Calculated properties

the gas-phase oxidative addition IrCl(CO)2 + HI → IrHClI(CO)2 was studied in ωB97X-D3(BJ), where its Hirshfeld charge on the Ir in the first reactant equals 0.11 e, its I-H distance (reacting bond in the second reactant) equals 1.61 Å, its I-H Mayer bond order (reacting bond in the second reactant) equals 0.99 and its Hirshfeld charge on the I in the second reactant equals -0.06 e.